Crystal; Space group; System; Functional; Longest Hg bond length in the first coordination shell [Å]; out-of-plane strain ε_⊥ for the (100) orientation [%]
orthorhombic ordered Cd0.75Hg0.25S0.5Se0.5; Pmm2; (100)-plane biaxial strain: -1.5%; GGA-PBEsol; 2.636; 1.579